Simulation summary

According to LDA, perovskite-phase SrTiO<sub>3</sub> with Ba occupying 6 of the Sr sites in 8 formula units (single quasirandom supercell with Cm symmetry at zero stress) (remark: not checked against measurements) has a computed band gap E<sub>g</sub> of 2.02 eV.
At the r²SCAN ΔSCF on r²SCAN+rVV10 geometries level, a Co atom (bonded to 3 C and N, and to Al of the surface) of intact adsorbed Co(CO)3(NO) on pristine NiAl(110) (surface concentration Γ = 1.08 nm⁻²) (remark: its lab check passed, but had no case like this; its calibration, in a metal, may not carry over; less sure for a transition metal in a compound) shows a Co 2p3/2 BE (vs. E<sub>F</sub>, one-point calibration to experiment) of 779.68 eV.
According to r²SCAN+rVV10, c-CeO<sub>2</sub>(111) (fluorite, Fm-3m, free-standing slab, 5 cation layers) (each surface carrying 3 added H<sub>2</sub>O per 51 Å²) (remark: the same calculation in HSE06 missed its lab check; sensitive to the arrangement of H; the k-mesh can miss a band edge) has a bulk-referenced ionization potential on the side with the higher vacuum level of 6.62 eV and a depth of the bulk valence band maximum below the lower of the two surface vacuum levels of 6.19 eV.
According to HSE06 ΔSCF on r²SCAN+rVV10 geometries, a C atom (bonded to O and 2 C; one of 2 alike) of intact adsorbed acetylacetone (enol) on HfO<sub>2</sub> (amorphous, 6.7 surface OH per nm²) (surface concentration Γ = 0.84 nm⁻²) (remark: not checked against measurements; one small patch, and a learned potential made the glass; less sure, as electrons probably drifted into a level that the hole pulls down) has a C 1s XPS chemical shift with respect to the C atom of gaseous acetylacetone that is bonded to O and 2 C and lies 1.25, 1.43 and 1.50 Å from its non-hydrogen neighbours of -0.49 eV.